crystal  symmetry  case  theory  result
orthorhombic intermetallic BaPtAlSn2  Imm2, No. 44  -  optB88-vdW  formation energy from the elements -0.65 eV/atom
triclinic MgGaAlS3Te  P1, No. 1  -  PBEsol  bulk elastic modulus 38 GPa
orthorhombic tin arsenide SnAs3  Pmm2, No. 25  -  HSE06  computed E_gap 0.00 eV
monoclinic intermetallic ScMo5  C2/m, No. 12  -  PBEsol+DMFT  maximum long-time d-shell magnetic moment in the paramagnetic phase 0.077 μ_B; largest instantaneous d-shell magnetic moment 1.768 μ_B; quasiparticle mass renormalisation 1.085
monoclinic K2CaSnGeS4  Cm, No. 8  -  PBEsol  average nearest-neighbor distance around Sn (CN = 3) 2.588 Å; average nearest-neighbor distance around Ge (CN = 3) 2.424 Å
tetragonal intermetallic Nb3Ru4Ag  I4/mmm, No. 139  using the Nb3Ru4Cu cell parameters  PBEsol  phonon-limited in-plane resistivity ρab at room temperature 40.77 micro-ohm cm; phonon contribution to the c-axis resistivity at room temperature 44.66 micro-ohm cm; electron-phonon coupling strength λ 0.517; electron mean free path λ (300 K) 13.84 nm
orthorhombic AgSbSn  Pmc21, No. 26  -  HISS  density of states within about 0.4 eV of the Fermi energy 0.325 states/eV per atom
tetragonal vanadium selenide V3Se2  I4/mmm, No. 139  -  r2SCAN+rVV10  lattice parameter along the a axis 3.159 Å; unit-cell edge length c 16.38 Å; density 6.311 g/cm3; average distance from each atom to its closest neighbor 2.537 Å; average nearest-neighbor distance around V (CN = 10) 2.655 Å